First-principles data

Calculations on Zn₂OSe in P4/nmm with r2SCAN yield a formation energy from the elements of -1.00 eV/atom. Calculations on Zr₂MnZn in P4/mmm (2.5 GPa) with r2SCAN yield an a-axis lattice constant of 4.527 angstrom, a cell parameter along the c axis of 3.287 angstrom, a density of 7.464 g/cm^3, a mean distance to the closest neighbouring atom of 2.797 angstrom, a shortest Zr nearest-neighbour distance of 2.797 angstrom and a distance from Zr to its farthest first-shell neighbor of 2.797 angstrom. Calculations on Ti₆CoPt in I4/mmm (-2% biaxial strain parallel to (001)) with MACE-MPA-0 (machine-learned potential) yield a volume per atom of 15.7 Å^3/atom. Calculations on LaY₂B₆ in R3̄m (+2% biaxial strain parallel to (0001)) with r2SCAN yield an a-axis lattice constant of 5.910 angstrom, a cell parameter along the c axis of 11.83 angstrom, a density of 5.313 g/cm^3, a mean distance to the closest neighbouring atom of 2.124 angstrom, a shortest Y nearest-neighbour distance of 2.763 angstrom and a distance from Y to its farthest first-shell neighbor of 2.765 angstrom. With r2SCAN+rVV10, we obtain for CdHg₄SeTe₄ in Imm2 a volume per atom of 33.4 Å^3/atom. Calculations on In3Sb2As in I4/mmm (+0.8% uniaxial strain along [110]) with r2SCAN yield an average lateral strain of -0.146 %. With PBEsol, we obtain for Y₄InGaN₂ in P6̄m2 (remark: without LO-TO splitting) a highest-frequency Γ mode without LO–TO splitting of 389 cm-1. Calculations on Ti₄Mn₃Pd in P4/mmm (-1.6% [110] uniaxial strain) with SevenNet-l3i5 (machine-learned potential) yield a volume per atom of 13.9 Å^3/atom. With PET-OMat-S (machine-learned potential), we obtain for Hf4CrN5 in R-3m a volume per atom of 11.0 Å^3/atom. With PBEsol+SOC, we obtain for NbCo₄Pt in F4̄3m a magnetization M of 0.74 μB/atom. With LDA, we obtain for Mg₂SOCl₂ in C2 a calculated lowest direct band-gap energy E_dir of 2.562 eV. With SCAN, we obtain for TlZn2I5 in C2 (remark: doubtful: it includes the strain energy of another functional's geometry) a formation energy from the elements of -0.77 eV/atom.